Q: What does r2SCAN give for BeCs₄P₂ in R3̄m, rhombohedral?
A: The reciprocal of the direction-averaged inverse hole effective mass is 1.305 mₑ, the Hill shear modulus is 6.78 GPa, the VRH-averaged elastic modulus E is 17.71 GPa, the C11 is 25.81 GPa, the C12 is 12.78 GPa and the C13 is 6.24 GPa.

Q: What does PBEsol+U give for CuAg₂FrSe₂ in C2/m, monoclinic?
A: The theoretical largest E_g near the Fermi energy is 1.812 eV and the theoretical gap between the highest occupied and lowest unoccupied levels is 1.812 eV.

Q: What does HISS give for the zirconium (110) surface in Fm3̄m, cubic (thickness t = 11.0 Å)?
A: The theoretical bandgap energy is 0.00 eV.
As measured, bulk Zr (phase not stated) has a band gap of 0 eV (a metal, no gap).

Task: estimate the r2SCAN+D3(BJ) result for a neutral Bi antisite on the Sb site in Bi₂Sb₂S₃ in R3̄m, rhombohedral (relative to the pure elements, supercell of 28 atoms).
Answer: formation enthalpy 0.01 eV